DFT results

Ba2SiTe4 (space group P21/m) was studied in r²SCAN+rVV10, where its percent change of axes for 1 percent of volume (a) equals 0.53, its percent change of axes for 1 percent of volume (b) equals 0.31 and its percent change of axes for 1 percent of volume (c) equals 0.10.
Within r²SCAN, Hg₂Mg (space group I4/mmm, no. 139) is found to have a percent change of axes for 1 percent of volume (a) of 0.43 and a percent change of axes for 1 percent of volume (c) of 0.14.
NaErPO₄F (space group C2/m, no. 12) was studied in r²SCAN, where its percent change of axes for 1 percent of volume (a) equals 0.34, its percent change of axes for 1 percent of volume (b) equals 0.31 and its percent change of axes for 1 percent of volume (c) equals 0.35.
Co13Pt3 (space group P-6m2) was studied in r²SCAN, where its percent change of axes for 1 percent of volume (a) equals 0.33 and its percent change of axes for 1 percent of volume (c) equals 0.33.
Within r²SCAN, Fe5B2 (space group Cmmm) is found to have a percent change of axes for 1 percent of volume (a) of 0.28, a percent change of axes for 1 percent of volume (b) of 0.39 and a percent change of axes for 1 percent of volume (c) of 0.33.
PdBaTeO₆ (space group P312, no. 149) was studied in r²SCAN, where its percent change of axes for 1 percent of volume (a) equals 0.22 and its percent change of axes for 1 percent of volume (c) equals 0.57.
Ba2CuGe2O7 (space group P-421m) was studied in r²SCAN, where its percent change of axes for 1 percent of volume (a) equals 0.26 and its percent change of axes for 1 percent of volume (c) equals 0.49.
Within r²SCAN+U, BiMnO4 (space group I41/amd) (remark: In frozen waves, with the same functional and other k-points, the mode nearest to the one at 39i cm⁻¹ lies at 25i, so that frequency is doubtful) is found to have a percent change of axes for 1 percent of volume (a) of 0.46 and a percent change of axes for 1 percent of volume (c) of 0.09.
Within r²SCAN, perovskite calcium hafnate is found to have a percent change of axes for 1 percent of volume (a) of 0.29, a percent change of axes for 1 percent of volume (b) of 0.35 and a percent change of axes for 1 percent of volume (c) of 0.36.
orthorhombic zinc tantalate was studied in r²SCAN, where its percent change of axes for 1 percent of volume (a) equals 0.35, its percent change of axes for 1 percent of volume (b) equals 0.42 and its percent change of axes for 1 percent of volume (c) equals 0.23.
Within r²SCAN+rVV10, Ge3As2Se6 (space group R-3m) is found to have a percent change of axes for 1 percent of volume (a) of 0.19 and a percent change of axes for 1 percent of volume (c) of 0.61.
Within r²SCAN, CdCu₂SiSe₃S (space group Cm, no. 8) is found to have a percent change of axes for 1 percent of volume (a) of 0.30, a percent change of axes for 1 percent of volume (b) of 0.28 and a percent change of axes for 1 percent of volume (c) of 0.37.
Within r²SCAN+U, ScFeF₆ (space group R3̄, no. 148) is found to have a percent change of axes for 1 percent of volume (a) of 0.53 and a percent change of axes for 1 percent of volume (c) of -0.06.
Within r²SCAN, karrooite (MgTi2O5) (space group Cmcm) is found to have a percent change of axes for 1 percent of volume (a) of 0.22, a percent change of axes for 1 percent of volume (b) of 0.33 and a percent change of axes for 1 percent of volume (c) of 0.45.
V₃CuO₈ (space group P1̄, no. 2) was studied in r²SCAN, where its percent change of axes for 1 percent of volume (a) equals 0.04, its percent change of axes for 1 percent of volume (b) equals 0.40 and its percent change of axes for 1 percent of volume (c) equals 0.83.
Sr2TiO4 (space group P21/c) was studied in r²SCAN, where its percent change of axes for 1 percent of volume (a) equals 0.36, its percent change of axes for 1 percent of volume (b) equals 0.29 and its percent change of axes for 1 percent of volume (c) equals 0.39.
TiSi2-type titanium digermanide was studied in r²SCAN, where its percent change of axes for 1 percent of volume (a) equals 0.38, its percent change of axes for 1 percent of volume (b) equals 0.42 and its percent change of axes for 1 percent of volume (c) equals 0.20.
Nb₂Ti₂C₃ (space group C2/m, no. 12) was studied in r²SCAN, where its percent change of axes for 1 percent of volume (a) equals 0.37, its percent change of axes for 1 percent of volume (b) equals 0.34 and its percent change of axes for 1 percent of volume (c) equals 0.32.
copper metasilicate (CuSiO₃) (space group Pmma, no. 51) was studied in r²SCAN+rVV10, where its percent change of axes for 1 percent of volume (a) equals 0.61, its percent change of axes for 1 percent of volume (b) equals 0.06 and its percent change of axes for 1 percent of volume (c) equals 0.33.
Hf₆ON (space group R3̄, no. 148) was studied in r²SCAN, where its percent change of axes for 1 percent of volume (a) equals 0.33 and its percent change of axes for 1 percent of volume (c) equals 0.33.
Li₂C₆H₄O₈S₂·2H₂O (space group P1̄, no. 2) was studied in r²SCAN+rVV10, where its percent change of axes for 1 percent of volume (a) equals 0.41, its percent change of axes for 1 percent of volume (b) equals 0.27 and its percent change of axes for 1 percent of volume (c) equals 0.24.
Cu₂CaO₃ (space group Pmmn, no. 59) was studied in r²SCAN, where its percent change of axes for 1 percent of volume (a) equals 0.14, its percent change of axes for 1 percent of volume (b) equals 0.11 and its percent change of axes for 1 percent of volume (c) equals 0.74.
Ti₄Sr₃BaO₁₂ (space group P4/mmm, no. 123) was studied in r²SCAN, where its percent change of axes for 1 percent of volume (a) equals 0.33 and its percent change of axes for 1 percent of volume (c) equals 0.34.
Within r²SCAN, Cu₂BaO₄ (space group I4₁/a, no. 88) is found to have a percent change of axes for 1 percent of volume (a) of 0.44 and a percent change of axes for 1 percent of volume (c) of 0.12.
NiNb₄P (space group P4/mcc, no. 124) was studied in r²SCAN, where its percent change of axes for 1 percent of volume (a) equals 0.33 and its percent change of axes for 1 percent of volume (c) equals 0.33.
Rh₂YB₂C (space group I4/mmm, no. 139) was studied in r²SCAN, where its percent change of axes for 1 percent of volume (a) equals 0.34 and its percent change of axes for 1 percent of volume (c) equals 0.33.
Within r²SCAN, Y₃Si₆N₁₁ (space group P4bm, no. 100) is found to have a percent change of axes for 1 percent of volume (a) of 0.32 and a percent change of axes for 1 percent of volume (c) of 0.35.
Within r²SCAN, YAsS (space group Pnma, no. 62) is found to have a percent change of axes for 1 percent of volume (a) of 0.37, a percent change of axes for 1 percent of volume (b) of 0.29 and a percent change of axes for 1 percent of volume (c) of 0.34.
Within r²SCAN, TlPdEr (space group P6̄2m, no. 189) is found to have a percent change of axes for 1 percent of volume (a) of 0.22 and a percent change of axes for 1 percent of volume (c) of 0.55.
Within r²SCAN, Ta₂BiO₆F (space group Imma, no. 74) is found to have a percent change of axes for 1 percent of volume (a) of 0.26, a percent change of axes for 1 percent of volume (b) of 0.35 and a percent change of axes for 1 percent of volume (c) of 0.39.
Sn₂Li₅ (space group R3̄m, no. 166) was studied in r²SCAN, where its percent change of axes for 1 percent of volume (a) equals 0.35 and its percent change of axes for 1 percent of volume (c) equals 0.29.
Within r²SCAN, MnBa₃N₃ (space group P6₃/m, no. 176) is found to have a percent change of axes for 1 percent of volume (a) of 0.49 and a percent change of axes for 1 percent of volume (c) of 0.01.